Q: What does RPBE give for the (111) antifluorite diberyllium boride surface [Fm-3m, no. 225] (d_slab = 7.9 Å)?
A: The density of states within about 0.2 eV of the Fermi energy is 0.160 states/eV per atom.